Simulation summary

Compound  Symmetry  System  Method  Remark  Enthalpy of formation [eV/atom]
CaInAs  P4/nmm  -  PBEsol  -  -0.7
BaIn6AlGa  P4mm  -  HSE06  -  -0.2
Mo$_{3}$S$_{6}$Te$_{2}$Zr  Imm2, No. 44  -  r²SCAN  doubtful: it includes the strain energy of another functional's geometry  -0.9
Na2Li2PbSb2  R-3m  -  PBEsol  -  -0.4
SrAg2Te2  C2/c  -  PBEsol  -  -0.6
Br$_{6}$Li$_{2}$Pt  P$\bar{3}$1m, No. 162  2D form, layer number N = 1  MACE-MPA-0+D3(BJ) (machine-learned potential)  -  -1.1
NaAgCd2In2S6  Pm  -  r²SCAN  -  -0.8
Cu$_{2}$HgS$_{2}$SiTe$_{2}$  Fmm2, No. 42  -  PBEsol  -  -0.2
Au3Al3SeS5  Cm  -  HSE06  -  -0.8
Mg5CdLa8Ge2  I4/mmm  -  PET-OMAD-S (machine-learned potential)  -  -0.4
CaIMgSb  R$\bar{3}$m, No. 166  2D form, layer number N = 1  r2SCAN+D3(BJ)  -  -1.3
BiInS$_{3}$  Pnma, No. 62  -  r²SCAN  -  -0.6
Sc4CSe2S  Cmmm  -  SG4  -  -1.5
BaCu$_{2}$P$_{2}$  P4/nmm, No. 129  -  PBEsol  -  -0.6
Hf$_{8}$Ti  P6/mmm, No. 191  -  PBEsol  -  0.1
Hf$_{2}$N$_{2}$SnTiZn$_{2}$  Amm2, No. 38  -  r²SCAN  -  -0.5
GaGeNSr$_{2}$  P2$_{1}$/m, No. 11  -  PBEsol+D3(BJ)  doubtful: it includes the strain energy of another functional's geometry  -0.7
HfZrS4  C2/c  -  PET-OMAD-S+D3(BJ) (machine-learned potential)  -  -1.7
Sc8InS4  I4/m  -  PET-OMat-S (machine-learned potential)  -  -1.2
GeLu$_{2}$O$_{7}$Sn  Imma, No. 74  -  WC  doubtful: it includes the strain energy of another functional's geometry  -2.7
Cu$_{4}$Pt$_{5}$W  P4/mmm, No. 123  -  HSE06  doubtful: it includes the strain energy of another functional's geometry  -0.2
Ga$_{2}$O$_{2}$ScY$_{5}$  Amm2, No. 38  -  MACE-MPA-0 (machine-learned potential)  -  -1.5
S$_{4}$SnV  P2$_{1}$/c, No. 14  -  PBEsol  -  -0.5
Cu$_{2}$O$_{4}$Zn  Fd$\bar{3}$m, No. 227  -  SevenNet-l3i5 (machine-learned potential)  -  -0.7
GaIr$_{2}$Nb$_{2}$Sb  I$\bar{4}$2d, No. 122  -  LDA  doubtful: it includes the strain energy of another functional's geometry  -0.5
Sc4ZnN3  P63/mmc  -  r2SCAN+rVV10  doubtful: it includes the strain energy of another functional's geometry  -1.7
FrLuS2  R-3m  -  HSE06  -  -1.9
Ge$_{5}$Si  P2$_{1}$/m, No. 11  -  r2SCAN+SOC  -  0.0
Cu$_{4}$Ge$_{4}$Y$_{3}$  Immm, No. 71  -  SevenNet-0 (machine-learned potential)  -  -0.7
Ag$_{4}$Cu$_{3}$  C2/m, No. 12  -  TM  doubtful: it includes the strain energy of another functional's geometry  0.1
AlC$_{4}$HfTa$_{2}$  P1, No. 1  -  N12  -  -0.5
BiKS$_{2}$  P$\bar{3}$m1, No. 164  -  PET-OMat-S+D3(BJ) (machine-learned potential)  -  -0.9